Task: estimate the r2SCAN+U result for orthorhombic ScNi2ErO5 (Cmcm).
Answer: average volume per atom 10.7 Å³/atom

Task: estimate the r2SCAN+rVV10 result for Y2VTe5 (R-3m).
Answer: average volume per atom 31.6 Å³/atom

Q: What does DFT-r2SCAN give for YTh3Cr8Al6C6 (Cm)?
A: The average volume per atom is 14.7 Å³/atom.

Task: estimate the DFT-r2SCAN result for tetragonal SnMg2Ba (I4/mmm).
Answer: average volume per atom 35.1 Å³/atom